hybrid DFT (HSE06) predicts that interstitial O near the interface of SiO2 on 4H-SiC(1-100) (0.1 Å into the amorphous SiO2 from interface 2, bonded to 1 C + 2 Si at charge +2, bonded to 2 Si at charge -2) (remark: one site in one model) has a net spin moment (charge state +1) of 1 μB, a length of the O atom's shortest bond, to C (charge state +1) of 1.407 Å, an intrinsic atomic orbital (IAO) charge of the O atom (charge state +1) of -0.56 e and a largest Hirshfeld spin of one atom, on C (charge state +1) of 0.53 μB.
hybrid DFT (HSE06) predicts that Ga on Hf's site near the interface of amorphous HfO2 on amorphous In3GaZn2O8 (1.9 Å into the amorphous HfO2 from interface 1, at a site bonded to 8 O) (remark: one site in one model) has a net spin moment (charge state -1) of 0.00 μB, a length of the Ga atom's shortest bond, to O (charge state -1) of 1.857 Å and an intrinsic atomic orbital (IAO) charge of the Ga atom (charge state -1) of 1.00 e.
rev-vdW-DF2 on r²SCAN+rVV10 geometries gives one H atom on a suspended h-BN monolayer with a B-centred tetravacancy (the B and its three nearest neighbours removed) (at the penetration transition state) (remark: bonds of the sheet break open) a net spin moment of 1 μB.
hybrid DFT (HSE06) gives the adjacent Zr_Mo–O_S complex in free-standing monolayer 2H-MoS2 (remark: such sites, shapes and spins missed their lab check) a net spin moment (charge +1) of 1 μB, a distance from the Zr atom to its nearest neighbour, O (charge +1) of 2.05 Å, a Bader charge of the Zr atom (charge +1) of 2.06 e, a distance from the O atom to its nearest neighbour, Zr (charge +1) of 2.05 Å, a Bader charge of the O atom (charge +1) of -1.15 e and a distance from the Zr atom to its nearest neighbour, O (charge 0) of 2.07 Å.
hybrid DFT (HSE06) predicts that an As dangling bond (backed by one As, one Ga and one In) with added SH near the interface of Al2O3 on As-terminated In0.5Ga0.5As(001) (0.9 Å into the In0.5Ga0.5As from interface 1, the upper As-terminated (001) face of In0.5Ga0.5As against Al2O3) (remark: one site in one model; the passivant doesn't stay bonded at the defect; the defect moves or rebonds away from this site) has a net spin moment (charge state -2) of 0.00 μB.
hybrid DFT (HSE06) gives an interstitial H atom near the interface of a HfSiO4 layer on Si(001) (4.1 Å into the amorphous HfSiO4 from interface 2, the lower (001) face of Si against HfSiO4, bonded to 1 O at charge +1, bonded to 1 Hf + 1 Si at charge -1) (remark: one site in one model) a net spin moment (charge state +1) of 0.00 μB, a length of the H atom's shortest bond, to O (charge state +1) of 0.967 Å and an intrinsic atomic orbital (IAO) charge of the H atom (charge state +1) of 0.41 e.
hybrid DFT (HSE06) predicts that V_Ga near the HfO2/GaN(0001) interface (in GaN, 6.1 Å from interface 1 (GaN (0001), Ga face, against HfO2), 4 N neighbours) (remark: one site in one model; the defect moves or rebonds away from this site) has a net spin moment (charge state +4) of 1 μB, a shortest distance across the vacancy, N-N (charge state +4) of 1.26 Å and a largest Hirshfeld spin of one atom, on N (charge state +4) of 0.75 μB.
hybrid DFT (HSE06) predicts that a Ga vacancy near the interface of HfO2 on GaAs(110) (3.3 Å into the GaAs from interface 2, the lower (110) face of GaAs against HfO2, at a site bonded to 4 As) (remark: one site in one model; the defect moves or rebonds away from this site) has a net spin moment (charge state +1) of 0.00 μB and a shortest distance across the vacancy, As-As (charge state +1) of 2.41 Å.
hybrid DFT (HSE06) predicts that vacant O site near the boundary between non-crystalline La2O3 and non-crystalline HfO2 (at a depth of 0.5 Å in amorphous HfO2 from interface 1, with 2 Hf and 2 La nearest neighbors) (remark: one site in one model) has a net spin moment (charge state +1) of 1 μB, a shortest distance across the vacancy, Hf-Hf (charge state +1) of 3.53 Å and a largest Hirshfeld spin of one atom, on Hf (charge state +1) of 0.32 μB.
hybrid DFT (HSE06) predicts that the F-decorated V_O near the interface between Al2SiO5 and GaN(0001) (N-face (000-1) GaN/a-Al2SiO5 interface 2, 1.1 Å into the Al2SiO5) (remark: one site in one model) has a net spin moment (charge state +1) of 0.00 μB, a length of the F atom's shortest bond, to Al (charge state +1) of 1.898 Å and an intrinsic atomic orbital (IAO) charge of the F atom (charge state +1) of -0.46 e.
hybrid DFT (HSE06) gives the nitrogen vacancy with added oxygen near the interface between Si3N4 and (001) silicon (2.1 Å from interface 1 on the amorphous Si3N4 side) (remark: one site in one model) a net spin moment (charge state 0) of 1 μB, a length of the O atom's shortest bond, to Si (charge state 0) of 1.636 Å, an intrinsic atomic orbital (IAO) charge of the O atom (charge state 0) of -0.89 e and a largest Hirshfeld spin of one atom, on Si (charge state 0) of 0.50 μB.
hybrid DFT (HSE06) gives Zn_Hf point defect close to the interface of amorphous HfO2 on amorphous InGaZnO4 (a-HfO2 side, 0.5 Å from interface 2, site with 8 O nearest neighbors) (remark: one site in one model) a net spin moment (charge state 0) of 0.00 μB, a length of the Zn atom's shortest bond, to O (charge state 0) of 1.965 Å and an intrinsic atomic orbital (IAO) charge of the Zn atom (charge state 0) of 1.52 e.
HSE06-D3(BJ) on r²SCAN+rVV10 geometries predicts that atomic helium (one atom) on freestanding 1L 1H-MoTe2 with one vacancy in the top Te sublayer (at the penetration transition state) has a net spin moment of 2 μB, a size of the largest atomic moment that opposes the main one (in its PAW sphere) of 1.02 μB, a size of the largest atomic moment (in its PAW sphere) of 1.42 μB and a theoretical gap between the filled and empty levels at Γ (in a periodic sheet of 62 atoms) of 0.96 eV.
hybrid DFT (HSE06) predicts that substitutional F at the S site in a freestanding 2H-WS2 monolayer under a tensile biaxial strain of 4% (remark: such sites, shapes and spins missed their lab check) has a net spin moment (charge +1) of 0.0 μB, a distance from the F atom to its nearest neighbour, W (charge +1) of 2.26 Å, a Bader charge of the F atom (charge +1) of -0.74 e, a net spin moment (charge 0) of 1 μB, a distance from the F atom to its nearest neighbour, W (charge 0) of 2.15 Å and a Bader charge of the F atom (charge 0) of -0.75 e.
hybrid DFT (HSE06) gives an O vacancy with added Se near the interface of amorphous SiO2 on amorphous InGaZnO4 (1.3 Å into the amorphous InGaZnO4 from interface 1) (remark: one site in one model) a net spin moment (charge state +4) of 0.00 μB, a length of the Se atom's shortest bond, to O (charge state +4) of 1.783 Å and an intrinsic atomic orbital (IAO) charge of the Se atom (charge state +4) of 0.88 e.
hybrid DFT (HSE06) gives interstitial H near the interface of Si2N2O on Si(001) (0.4 Å into the amorphous Si2N2O from interface 2, bonded to 1 N at charge +1, bonded to 1 N at charge -1) (remark: one site in one model) a net spin moment (charge state +1) of 0.00 μB, a length of the H atom's shortest bond, to N (charge state +1) of 1.002 Å and an intrinsic atomic orbital (IAO) charge of the H atom (charge state +1) of 0.30 e.